SevenNet-l3i5 (machine-learned potential) run on La₂PtO₂ (No. 139) finished: formation energy = -2.50 eV per atom
PET-MAD-S 1.6 (machine-learned potential) run on zinc-blende AlSb finished: formation energy = -0.26 eV per atom; vs experiment: formation enthalpy = -12.034 kcal/mol, or -0.26092 eV/atom (298 K)
WC run on Mg₄SbAs₇ (No. 1) finished: formation energy = -0.20 eV per atom
r²SCAN run on Ti₂CN (No. 51) finished: formation energy = -1.32 eV per atom